First-principles data

Compound; Case; Method; Remark; E_seg relative to a substitutional site in bulk NiAl (negative if bound) [eV]
substitutional Cu at the Al site of the Σ5 (310)[001] symmetric tilt grain boundary in CsCl-type NiAl; Al substitutional site, 1.3 Å off the boundary plane, 1 solute/0.78 nm²; r²SCAN; not checked against measurements; -0.52